Computed values

According to r²SCAN+rVV10, the band of the rock of CH3 bonded to N (mixed with the antisymmetric N-C stretch of CH3 bonded to N; the 4th highest in wavenumber of 4 such; one mode per cell) at the reacting site after the step O-SiMe3* + SiH(NMe2)3 → O-SiH(NMe2)2* + SiMe3(NMe2) (earlier: SiMe3(NMe2) binds at O-H and loses NMe2 as HNMe2) on low-cristobalite SiO2(101) (single-silanol coverage: 4.9 nm⁻²) (simulation cell of 1.6 nm²) (remark: the product may have lower forms) has a fraction of the band's vibrational character from the assigned motion of 66 %.